ligand-exchange pathway from RhH(CO)₄ + SiH₂Cl₂ to RhCl(CO)₄ + SiH₃Cl in the gas phase by transition-state theory with Eckart tunneling on ωB97M-V//ωB97X-D3(BJ) (remark: not checked against measurements; part of the path wasn't followed, so the barrier may be higher) → log10 of the per-collision reaction probability at 100 °C in the high-pressure limit -24.4, log10 of the per-collision reaction probability at 200 °C in the high-pressure limit -20.3, log10 of the per-collision reaction probability at 300 °C in the high-pressure limit -17.6, log10 of the per-collision reaction probability at 400 °C in the high-pressure limit -15.7
amorphous HfO₂ surface with an OH density of 6.7 nm⁻², reaction Mo(C6H6)2 → Mo(C6H6)* + C6H6, 1.19 nm² supercell, gas pressure 10 Pa by transition-state theory on r²SCAN+rVV10 (remark: this method missed its lab check on sticking probabilities; a lower path may exist; a structure isn't fully relaxed; one patch of a glass that a learned potential made; the saddle covers only part of the step; the saddle may be that of another motion) → log10 of the reaction probability per impingement at T = 250 °C -9.5
the gas-phase oxidative addition Rh(Me-amd)(CO)2 + SiH4 → RhH(Me-amd)(SiH3)(CO)2, Me-amd: N,N'-dimethylacetamidinate by transition-state theory with Eckart tunneling on ωB97M-V//ωB97X-D3(BJ) (remark: this method missed its lab check on rates; may be far slower at low pressure) → log10 of the per-collision reaction probability at 100 °C in the high-pressure limit -10.8, log10 of the per-collision reaction probability at 200 °C in the high-pressure limit -9.5, log10 of the per-collision reaction probability at 300 °C in the high-pressure limit -8.6, log10 of the per-collision reaction probability at 400 °C in the high-pressure limit -8.0
bare Mo(110), reaction MoF6 → MoF4* + F* + F*, 1.12 nm² cell, gas at 10 Pa by transition-state theory on r²SCAN+rVV10 (remark: this method missed its lab check on sticking probabilities; an upper limit; no saddle was found) → log10 of the reaction probability per impingement at T = 250 °C 0.0
bare TiN(100), reaction [C6H13S]* + Ru(tmm)(CO)3 → [C6H13S]Ru(tmm)(CO)2* + CO (Ru(tmm)(CO)3 = tricarbonyl(trimethylenemethane)ruthenium) at a full inhibitor layer of hexanethiol (bound by HexSH → C6H13S* + ½ H2; 5.6 per nm²), 1.78 nm² cell, gas at 10 Pa by transition-state theory on rev-vdW-DF2//r²SCAN+rVV10 (remark: not checked against measurements; from a constrained structure, not a true saddle; with estimated vibrations) → log10 of the reaction probability per impingement at T = 250 °C -71.2
the gas-phase reaction MoO2Br2 + Si(OH)(OSiH3)3 → MoO2(OH)Br + SiBr(OSiH3)3, second reactant: a molecular model of a lone silanol; surface modeled: silica by transition-state theory with Eckart tunneling on ωB97M-V//ωB97X-D3(BJ) (remark: not checked against measurements) → log10 of the per-collision reaction probability at 100 °C in the high-pressure limit -18.4, log10 of the per-collision reaction probability at 200 °C in the high-pressure limit -16.2, log10 of the per-collision reaction probability at 300 °C in the high-pressure limit -14.7, log10 of the per-collision reaction probability at 400 °C in the high-pressure limit -13.6
the gas-phase reaction CH3CH2OH + Si(NH2)(OSiH3)3 → NH3 + Si(OSiH3)3(OCH2CH3), second reactant: a molecular model of an amino group on oxide; surface modeled: silicon oxynitride by transition-state theory with Eckart tunneling on ωB97M-V//ωB97X-D3(BJ) (remark: not checked against measurements) → log10 of the per-collision reaction probability at 100 °C in the high-pressure limit -15.8, log10 of the per-collision reaction probability at 200 °C in the high-pressure limit -14.2, log10 of the per-collision reaction probability at 300 °C in the high-pressure limit -13.0, log10 of the per-collision reaction probability at 400 °C in the high-pressure limit -12.2
the gas-phase ligand exchange MoF6 + AlI3 → MoF5I + AlFI2 by transition-state theory with Eckart tunneling on ωB97M-V//ωB97X-D3(BJ) (ωB97X-V for some structures) (remark: not checked against measurements; overstated, as the saddle lies below the reactants) → log10 of the per-collision reaction probability at 100 °C in the high-pressure limit -4.7, log10 of the per-collision reaction probability at 200 °C in the high-pressure limit -4.8, log10 of the per-collision reaction probability at 300 °C in the high-pressure limit -4.8, log10 of the per-collision reaction probability at 400 °C in the high-pressure limit -4.9
amorphous Al2O3 with 7.2 OH per nm², reaction [C6H6N]* + Mo(C6H6)2 → [C6H6N]Mo(C6H6)* + C6H6 at a full inhibitor layer of aniline (bound by aniline + OH* → C6H6N* + H2O; 4.5 per nm²), 1.11 nm² cell, gas at 10 Pa by transition-state theory on optB88-vdW//r²SCAN+rVV10 (remark: not checked against measurements; a higher saddle may lie on the way; a structure isn't fully relaxed; from a constrained structure, not a true saddle; one patch of a glass that a learned potential made; the slab has a lower form; with estimated vibrations) → log10 of the reaction probability per impingement at T = 250 °C -48.9
bare W(110) slab, reaction ethanedithiol → C2H5S2* + H* (ethanedithiol = 1,2-ethanedithiol), 1.13 nm² supercell, gas pressure 10 Pa by transition-state theory on r²SCAN+rVV10 (remark: this method missed its lab check on sticking probabilities; an upper limit; no saddle was found) → log10 of the reaction probability per impingement at T = 250 °C 0.0
ligand-exchange pathway from MoOCl₄ + SiH₂Cl₂ to MoH(O)Cl₃ + SiHCl₃ in the gas phase by transition-state theory with Eckart tunneling on ωB97M-V//ωB97X-D3(BJ) (remark: not checked against measurements) → log10 of the per-collision reaction probability at 100 °C in the high-pressure limit -15.6, log10 of the per-collision reaction probability at 200 °C in the high-pressure limit -13.5, log10 of the per-collision reaction probability at 300 °C in the high-pressure limit -12.2, log10 of the per-collision reaction probability at 400 °C in the high-pressure limit -11.2
gas-phase ligand exchange Rh(C2H4)2(acac) + Al(CH3)3 → Rh(C2H4)2(CH3) + Al(acac)(CH3)2, acac: acetylacetonate by transition-state theory with Eckart tunneling on ωB97M-V//ωB97X-D3(BJ) (remark: not checked against measurements; one step's saddle wasn't found in DFT; a far lower saddle may exist; overstated, as the saddle lies below the reactants) → log10 of the per-collision reaction probability at 100 °C in the high-pressure limit 0.0, log10 of the per-collision reaction probability at 200 °C in the high-pressure limit -0.1, log10 of the per-collision reaction probability at 300 °C in the high-pressure limit -0.5, log10 of the per-collision reaction probability at 400 °C in the high-pressure limit -1.2
amorphous WO₃ with 4.1 OH/nm² (model of the native oxide on W), reaction O-H* + Ru(EtCp)2 → O-Ru(EtCp)* + EtCpH (Ru(EtCp)2 = bis(ethylcyclopentadienyl)ruthenium) at a full inhibitor layer of (dimethylamino)trimethylsilane (bound by SiMe3(NMe2) + H* → SiC3H9* + C2H7N; 2.7 per nm²), less one molecule per cell,, 1.46 nm² supercell, gas pressure 10 Pa by transition-state theory on rev-vdW-DF2//r²SCAN+rVV10 (remark: not checked against measurements; no saddle was found; one patch of a glass that a learned potential made; the products lie above the transition state; with estimated vibrations) → log10 of the reaction probability per impingement at T = 250 °C -26.0
homogeneous gas reaction WF₆ + SiCl₃ → WF₅ + SiCl₃F (abstraction route) by transition-state theory with Eckart tunneling on ωB97M-V//ωB97X-D3(BJ) (remark: not checked against measurements; strong spin-orbit coupling is left out) → log10 of the per-collision reaction probability at 100 °C in the high-pressure limit -6.2, log10 of the per-collision reaction probability at 200 °C in the high-pressure limit -5.9, log10 of the per-collision reaction probability at 300 °C in the high-pressure limit -5.7, log10 of the per-collision reaction probability at 400 °C in the high-pressure limit -5.5
amorphous Si3N4 with 4.3 NH2 and 4.3 NH per nm², reaction N-H* + Hf(NEtMe)4 → N-Hf(NEtMe)3* + HNEtMe (Hf(NEtMe)4 = tetrakis(ethylmethylamido)hafnium) at a full inhibitor layer of acetylacetone (enol) (bound by Hacac + NH2* → C5H7O2* + NH3; 3.4 per nm²), less one molecule per cell,, 1.16 nm² cell, gas at 10 Pa by transition-state theory on optB88-vdW//r²SCAN+rVV10 (remark: not checked against measurements; from a constrained structure, not a true saddle; its edge-sharing tetrahedra may be unusually reactive; one patch of a glass that a learned potential made; the slab has a lower form; with estimated vibrations) → log10 of the reaction probability per impingement at T = 250 °C -21.4
the gas-phase abstraction Cu(iPr-amd) + H → Cu(CH3CH(CH2)NC(CH3)NCH(CH3)CH3) + H2, iPr-amd: N,N'-diisopropylacetamidinate by transition-state theory with Eckart tunneling on ωB97M-V//ωB97X-D3(BJ) (remark: not checked against measurements; the pair may be trapped as a complex) → log10 of the per-collision reaction probability at 100 °C in the high-pressure limit -4.9, log10 of the per-collision reaction probability at 200 °C in the high-pressure limit -4.6, log10 of the per-collision reaction probability at 300 °C in the high-pressure limit -4.3, log10 of the per-collision reaction probability at 400 °C in the high-pressure limit -4.1
gas-phase reaction Si(OCH3)3(CH2CH2CH3) + SiH3OH → Si(OCH3)2(OSiH3)(CH2CH2CH3) + CH3OH, second reactant: a molecular model of a lone silanol, in its smallest model; surface modeled: silica by transition-state theory with Eckart tunneling on ωB97M-V//ωB97X-D3(BJ) (remark: not checked against measurements) → log10 of the per-collision reaction probability at 100 °C in the high-pressure limit -17.3, log10 of the per-collision reaction probability at 200 °C in the high-pressure limit -15.1, log10 of the per-collision reaction probability at 300 °C in the high-pressure limit -13.6, log10 of the per-collision reaction probability at 400 °C in the high-pressure limit -12.6
gas-phase addition MoO2(acac)2 + SiH4 → MoH(O)(SiH3O)(acac)2, acac: acetylacetonate by transition-state theory with Eckart tunneling on ωB97M-V//ωB97X-D3(BJ) (remark: not checked against measurements; may be far slower at low pressure) → log10 of the per-collision reaction probability at 100 °C in the high-pressure limit -22.5, log10 of the per-collision reaction probability at 200 °C in the high-pressure limit -18.7, log10 of the per-collision reaction probability at 300 °C in the high-pressure limit -16.3, log10 of the per-collision reaction probability at 400 °C in the high-pressure limit -14.5
gas-phase abstraction pathway from AlH(CH₃)₂ + Cl to AlH(CH₂)(CH₃) + HCl by transition-state theory with Eckart tunneling on ωB97M-V//ωB97X-D3(BJ) (remark: in ωB97M-V at 300 °C it's limited by collisions, so only an upper bound; overstated, as the saddle lies below the reactants; the pair may be trapped as a complex) → log10 of the per-collision reaction probability at 100 °C in the high-pressure limit 0.0, log10 of the per-collision reaction probability at 200 °C in the high-pressure limit 0.0, log10 of the per-collision reaction probability at 300 °C in the high-pressure limit -0.1, log10 of the per-collision reaction probability at 400 °C in the high-pressure limit -0.2
ligand-exchange pathway from NbF₅ + Al(CH₃)₃ to Nb(CH₃)F₄ + Al(CH₃)₂F in the gas phase by transition-state theory with Eckart tunneling on ωB97M-V//ωB97X-D3(BJ) (remark: not checked against measurements; in ωB97M-V at 300 °C it's limited by collisions, so only an upper bound; overstated, as the saddle lies below the reactants) → log10 of the per-collision reaction probability at 100 °C in the high-pressure limit 0.0, log10 of the per-collision reaction probability at 200 °C in the high-pressure limit 0.0, log10 of the per-collision reaction probability at 300 °C in the high-pressure limit 0.0, log10 of the per-collision reaction probability at 400 °C in the high-pressure limit -0.1
bare Ru(0001), reaction Hf(NO3)4 → HfN4O12* (with its ring open) at a full inhibitor layer of bis(dimethylamino)dimethylsilane (bound by SiMe2(NMe2)2 → SiC6H17N2* + ½ H2; 1.9 per nm²), less one molecule per cell,, 1.57 nm² cell, gas at 10 Pa by transition-state theory on r²SCAN+rVV10 (remark: not checked against measurements; an upper limit; with estimated vibrations) → log10 of the reaction probability per impingement at T = 250 °C 0.0
amorphous SiO2 with 4.1 OH per nm², reaction [C4H12NSi]* + Ru(cymene)(chd) → [C4H12NSi]Ru(cymene)* + chd (Ru(cymene)(chd) = (1,3-cyclohexadiene)(p-cymene)ruthenium) at a full inhibitor layer of bis(dimethylamino)dimethylsilane (bound by SiMe2(NMe2)2 + H* → SiC4H12N* + C2H7N; 2.1 per nm²), 1.45 nm² cell, gas at 10 Pa by transition-state theory on optB88-vdW//r²SCAN+rVV10 (remark: not checked against measurements; no saddle was found; one patch of a glass that a learned potential made; the products lie above the transition state; the slab has a lower form; with estimated vibrations) → log10 of the reaction probability per impingement at T = 250 °C -26.9
amorphous Ta2O5 with 4.7 OH per nm², reaction O-H* + Hf(NMe2)4 → O-Hf(NMe2)3* + HNMe2 (Hf(NMe2)4 = tetrakis(dimethylamido)hafnium) at a full inhibitor layer of ethanol (bound by EtOH + OH* → C2H5O* + H2O; 4.7 per nm²), less one molecule per cell,, 1.27 nm² cell, gas at 10 Pa by transition-state theory on HSE06-D3(BJ)//r²SCAN+rVV10 (remark: not checked against measurements; an upper limit; one patch of a glass that a learned potential made; the slab has a lower form; with estimated vibrations) → log10 of the reaction probability per impingement at T = 250 °C 0.0
bare Pnma-NiSi(010) (b < a, c), reaction MoCl5 → MoCl4* + Cl* at a full inhibitor layer of aniline (bound by aniline → C6H6N* + H*; 2.7 per nm²), less one molecule per cell,, 1.13 nm² supercell, gas pressure 10 Pa by transition-state theory on rev-vdW-DF2//r²SCAN+rVV10 (remark: not checked against measurements; an upper limit; the slab has a lower form; with estimated vibrations) → log10 of the reaction probability per impingement at T = 400 °C 0.0
the gas-phase ligand exchange RhCp(CO)2 + Al(CH3)3 → Rh(CH3)(CO)2 + Al(CH3)2Cp by transition-state theory with Eckart tunneling on ωB97M-V//ωB97X-D3(BJ) (remark: not checked against measurements; in ωB97M-V at 300 °C it's limited by the products' separation, so only an upper bound; part of the path wasn't followed, so the barrier may be higher) → log10 of the per-collision reaction probability at 100 °C in the high-pressure limit -19.9, log10 of the per-collision reaction probability at 200 °C in the high-pressure limit -15.5, log10 of the per-collision reaction probability at 300 °C in the high-pressure limit -12.7, log10 of the per-collision reaction probability at 400 °C in the high-pressure limit -11.2
gas-phase reaction Hf(CH3)2Cp2 + cyclo[OSiH2OSiH2OSiH2] → Hf(OSiH2OSiH2OSiH2CH3)(CH3)Cp2, second reactant: a molecular model of a siloxane ring of three Si; surface modeled: silica by transition-state theory with Eckart tunneling on ωB97M-V//ωB97X-D3(BJ) (remark: not checked against measurements) → log10 of the per-collision reaction probability at 100 °C in the high-pressure limit -18.2, log10 of the per-collision reaction probability at 200 °C in the high-pressure limit -16.0, log10 of the per-collision reaction probability at 300 °C in the high-pressure limit -14.6, log10 of the per-collision reaction probability at 400 °C in the high-pressure limit -13.5
gas-phase reaction Si(CH3)3(OCH3) + SiH(OSiH3)3 → SiH(CH3)3 + Si(OCH3)(OSiH3)3, second reactant: a molecular model of a hydride; surface modeled: silica by transition-state theory with Eckart tunneling on ωB97M-V//ωB97X-D3(BJ) (remark: not checked against measurements) → log10 of the per-collision reaction probability at 100 °C in the high-pressure limit -22.4, log10 of the per-collision reaction probability at 200 °C in the high-pressure limit -19.2, log10 of the per-collision reaction probability at 300 °C in the high-pressure limit -17.1, log10 of the per-collision reaction probability at 400 °C in the high-pressure limit -15.6
ligand-exchange pathway from ZrF₄ + SiH₂Cl₂ to ZrClF₃ + SiH₂ClF in the gas phase by transition-state theory with Eckart tunneling on ωB97M-V//ωB97X-D3(BJ) (remark: not checked against measurements) → log10 of the per-collision reaction probability at 100 °C in the high-pressure limit -9.1, log10 of the per-collision reaction probability at 200 °C in the high-pressure limit -8.2, log10 of the per-collision reaction probability at 300 °C in the high-pressure limit -7.6, log10 of the per-collision reaction probability at 400 °C in the high-pressure limit -7.2
the gas-phase abstraction MoH2Cp2 + O → MoHCp2 + OH by transition-state theory with Eckart tunneling on ωB97M-V//ωB97X-D3(BJ) (remark: not checked against measurements; in ωB97M-V at 300 °C it's limited by collisions, so only an upper bound; overstated, as the saddle lies below the reactants; the pair may be trapped as a complex) → log10 of the per-collision reaction probability at 100 °C in the high-pressure limit 0.0, log10 of the per-collision reaction probability at 200 °C in the high-pressure limit 0.0, log10 of the per-collision reaction probability at 300 °C in the high-pressure limit 0.0, log10 of the per-collision reaction probability at 400 °C in the high-pressure limit 0.0
the gas-phase reaction Si(OCH3)3(CH2CH2CH3) + Si(OH)(OSiH3)3 → Si(OCH3)2(CH2CH2CH3)(OSi(OSiH3)3) + CH3OH, second reactant: a molecular model of a lone silanol; surface modeled: silica by transition-state theory with Eckart tunneling on ωB97M-V//ωB97X-D3(BJ) (remark: not checked against measurements) → log10 of the per-collision reaction probability at 100 °C in the high-pressure limit -17.0, log10 of the per-collision reaction probability at 200 °C in the high-pressure limit -15.4, log10 of the per-collision reaction probability at 300 °C in the high-pressure limit -14.3, log10 of the per-collision reaction probability at 400 °C in the high-pressure limit -13.5
ligand-exchange pathway from WOF₄ + SiH₂Cl₂ to WOClF₃ + SiH₂ClF in the gas phase by transition-state theory with Eckart tunneling on ωB97M-V//ωB97X-D3(BJ) (remark: not checked against measurements; part of the path wasn't followed, so the barrier may be higher) → log10 of the per-collision reaction probability at 100 °C in the high-pressure limit -12.0, log10 of the per-collision reaction probability at 200 °C in the high-pressure limit -10.6, log10 of the per-collision reaction probability at 300 °C in the high-pressure limit -9.6, log10 of the per-collision reaction probability at 400 °C in the high-pressure limit -8.9
the gas-phase reaction MoO2Br2 + Si(CH3)(OSiH3)3 → MoO(OSi(OSiH3)3)(CH3)Br2, second reactant: a molecular model of a methyl; surface modeled: a low-k organosilicate by transition-state theory with Eckart tunneling on ωB97M-V//ωB97X-D3(BJ) (ωB97X-V for some structures) (remark: not checked against measurements; another of the model's groups binds in the highest saddle, which may lie too low) → log10 of the per-collision reaction probability at 100 °C in the high-pressure limit -26.5, log10 of the per-collision reaction probability at 200 °C in the high-pressure limit -22.5, log10 of the per-collision reaction probability at 300 °C in the high-pressure limit -19.9, log10 of the per-collision reaction probability at 400 °C in the high-pressure limit -18.0